Simulation summary

compound  symmetry  case  theory  remark  result
surface reaction RuH₂(PF₃)₄(a) → RuH₂(PF₃)₃(a) + PF₃(a) on Al-terminated RuAl(100) with H preadsorbed at 13.6 atoms nm⁻²  -  surface cell area 1.61 nm²  harmonic transition-state theory on RPBE//rev-vdW-DF2  an adsorbed state may be short-lived; it may split as it lands; only an estimate, as no saddle converged; may be too fast, as any rise to the separated fragments isn't counted  log10(k1/s⁻¹), forward step, T = 200 °C 3.6; log10(k1/s⁻¹), forward step, T = 300 °C 5.5; log10(k1/s⁻¹), forward step, T = 400 °C 6.8
step from cyclo[C(CH₂O)CHCHCHCH]* and O* (initial state) to cyclo[C(CHO)CHCHCHCH]* and OH* (final state) on the Pt(111) facet  -  -  optB88-vdW//rev-vdW-DF2  not checked against measurements  reaction energy with each species adsorbed separately -0.42 eV
Si0.5Ge0.5(100)-(2×1), with one H on each dimer atom, then modified (added O: 0.8 per nm²)  -  recoil ejection of SiHO from the surface, kick along the outward normal to the group SiHO as a whole with ligands that it shared with its neighbours, which has 1 Si-Si, 1 Si-Ge and 1 O-Si bonds to the surface and whose Si lies 1.38 Å below the highest atom, 1.22 nm² cell at 0 K  r2SCAN+rVV10 on r2SCAN geometries  not checked against measurements  unrelaxed removal energy of neutral SiHO (all atoms fixed) 7.55 eV
wurtzite AlN  P63mc  Pd on Al's site, charge -3, no free-carrier scattering, 1e20 defects/cm³, averaged over directions  r2SCAN + T-matrix and Boltzmann transport  this method missed its lab check on dopants that give free carriers; the defect's scattering is probably a little low  κ_lat(200 K) 115 W/m·K; κ_lat(400 K) 78.5 W/m·K; κ_lat(600 K) 61.4 W/m·K